Calculated properties

r2SCAN predicts that MnCo2Ga4 [R-3m, no. 166] has a density of 8.05 g/cm³, an energy above competing phases of -7 meV/atom, a cohesive energy of 3.66 eV/atom and a states at Fermi level of 0.35 per eV per atom.